Computed values

## Ta7Mo (C2/m)
DFT (r2SCAN) results
number of electrons in occupied 5d states per Ta atom: 4.0
band center ε_5d − E_F of occupied Ta states: -1.81 eV
number of electrons in occupied 4d states per Mo atom: 5.4
band center ε_4d − E_F of occupied Mo states: -1.95 eV

## K3YIn2O6 (No. 12)
DFT (r2SCAN) results
number of electrons in occupied 5p states per In atom: 0.7
In 5p-band center vs. VBM (occupied states): -2.21 eV
number of electrons in occupied 2p states per O atom: 5.1
O 2p-band center vs. VBM (occupied states): -1.15 eV

## Ca2Zr3O8 (No. 12)
DFT (r2SCAN) results
C44: 63.9 GPa
C55: 54.1 GPa
C66: 32.4 GPa
C15: -2.9 GPa
C25: -6.6 GPa
C35: -37.1 GPa

## La6RhAu2C (No. 14)
DFT (r2SCAN) results
N_5d(E_F) of La in states/(eV·La atom): 1.08
N_4f(E_F) of La in states/(eV·La atom): 0.10
N_4d(E_F) of Rh in states/(eV·Rh atom): 0.21
N_5d(E_F) of Au in states/(eV·Au atom): 0.064
N_2p(E_F) of C in states/(eV·C atom): 0.22

## Sc5NiPd4 (No. 123)
DFT (r2SCAN) results
number of electrons in occupied 3d states per Sc atom: 1.8
band center ε_3d − E_F of occupied Sc states: -2.40 eV
number of electrons in occupied 3d states per Ni atom: 8.9
band center ε_3d − E_F of occupied Ni states: -2.07 eV
number of electrons in occupied 4d states per Pd atom: 9.3
band center ε_4d − E_F of occupied Pd states: -3.74 eV

## Ba3Ga4Ge4 (No. 12)
DFT (r2SCAN) results
ε″ (interband, 3 eV): 16
ε″ (interband, 5 eV): 7.4

## Rb2Pb2Ti2O7 (No. 164)
hybrid DFT (HSE06) results
computed energy band gap: 4.2 eV

## zirconium monoboride (No. 62)
DFT (r2SCAN) results
N_4d(E_F) of Zr in states/(eV·Zr atom): 0.93
N_2p(E_F) of B in states/(eV·B atom): 0.15